bare WC(0001), ending in W versus methylated amorphous SiO2 (a model of SiOCH), with 2.8 Si-CH3 and 1.4 OH per nm², initial uptake of tricarbonyl(2,3-dimethylbutadiene)ruthenium with no inhibitor, precursor at 10 Pa | transition-state theory on optB88-vdW//r²SCAN+rVV10 (no better than guessing on published processes) (remark: r2SCAN+rVV10 missed its lab check on sticking probabilities; first steps on ideal surfaces, not a film's selectivity; one patch of a glass that a learned potential made; the limits are for a further step that takes 1 s or no time; the slab may have a lower form; this approach missed its lab check on selectivity; uptake on SiOCH may be too low; uptake on WC(0001) may be too high) | lower bound on log10 of the WC(0001):SiOCH uptake-rate ratio at 250 °C: 9.7 | lower bound on log10 of the WC(0001):SiOCH uptake-rate ratio at 350 °C: 9.2 | log10 of the WC(0001)/SiOCH uptake rate ratio, upper limit, at 250 °C: 11.5 | log10 of the WC(0001)/SiOCH uptake rate ratio, upper limit, at 350 °C: 11.7